Calculated properties

Crystal; Space group; Method; Volume [Å³/atom]
Ag2CuTaS4; #111; r2SCAN; 25.4